DFT results

SevenNet-0 (machine-learned potential) gives Cu2UF6 (P321) a C44 of 14.88 GPa and a Poisson's ratio (Voigt–Reuss–Hill average) of 0.446.
MS-PBEl gives trigonal ZrV$_{2}$Se$_{6}$ (zirconium vanadium selenide) (P$\bar{3}$1m) a net spin moment of 0.2 μ_B/atom.